First-principles data

| formula | space group | case | functional | remark | surface energy [J/m²] |
|---|---|---|---|---|---|
| ZnSr₂O₃(11-1) slab | C2/c, #15 | - | r2SCAN meta-GGA | - | 0.96 |
| Ga₂CoMn(101) slab | P4/mmm, #123 | - | r2SCAN meta-GGA | - | 1.60 |
| AlZn₂AgSe₄(103) slab | I-4, #82 | - | r2SCAN+rVV10 | - | 0.60 |
| Bi₃Ba₇O₂(101) slab | I4/mmm, #139 | - | r2SCAN meta-GGA | perhaps lowered by a distortion | 0.46 |
| CdAsP(100) slab | Pna2₁, #33 | - | r2SCAN meta-GGA | - | 0.48 |
| Sc3HfO4 | Cmmm | (010) surface | r2SCAN meta-GGA | - | 1.04 |
| CdErCsTe₃(130) slab | Cmcm, #63 | - | r2SCAN meta-GGA | - | 0.28 |
| Co₁₆Hf₆Ge₇(311) slab | Fm-3m, #225 | - | r2SCAN meta-GGA | - | 2.32 |
| Hf3O | R-3c | (11-23) surface | r2SCAN meta-GGA | - | 1.99 |
| Ga₅As₃Te₃(010) slab | Pmm2, #25 | - | r2SCAN+rVV10 | - | 0.55 |
| SnHg₂SiP₄(110) slab | I-4, #82 | - | r2SCAN meta-GGA | - | 0.78 |
| BiLaCaSrO₆(001) slab | Pc, #7 | - | r2SCAN meta-GGA | may be polar | 1.25 |
| Nb₂ThCaO₈(021) slab | C2, #5 | - | r2SCAN meta-GGA | - | 1.14 |
| As₂SO₆(001) slab | P2₁2₁2, #18 | - | r2SCAN+D4 | - | 0.17 |
| Y2Mn2O7 | Fd-3m | (111) surface | r2SCAN+U | may be polar | 1.46 |
| Ca3Bi4 | Fdd2 | (120) surface | r2SCAN meta-GGA | - | 0.49 |
| Hf3Zr | P63/mmc | (0001) surface | r2SCAN meta-GGA | - | 1.90 |
| AlPtHf(20-21) slab | P-62m, #189 | - | r2SCAN meta-GGA | - | 1.96 |
| CuAuS | Cmme | (001) surface | r2SCAN meta-GGA | - | 0.35 |
| ZnNi₄Y₂Si₃(100) slab | P-4m2, #115 | NM calculation | r2SCAN meta-GGA | - | 1.76 |
| CaSi7N10 | Pc | (010) surface | r2SCAN+rVV10 | - | 2.31 |
| UMg₂SrN₄(101) slab | I-42m, #121 | - | r2SCAN meta-GGA | - | 0.96 |
| In₃NiCa(212) slab | Pnma, #62 | NM calculation | r2SCAN meta-GGA | - | 0.82 |
| ZnZr₂(116) slab | I4/mmm, #139 | - | r2SCAN meta-GGA | - | 1.79 |